First-principles data

* NH-terminated TiN(111) (1 ML of NH on the sites of the next N layer), surface Ti atom (bonded to 3 N, and to N of the adsorbate; 0.7 Å above the adsorbate-free surface's top heavy atom) beside intact adsorbed NH2, coverage 1.08 per nm²: r2SCAN+rVV10 (remark: an idealized termination; at best metastable, as a reacted form is lower; a bond of the surface opens) shortest Ti–N bond length 1.91 Å, longest Ti–N bond 1.93 Å, substrate–adsorbate bond distance d(Ti–N) 1.92 Å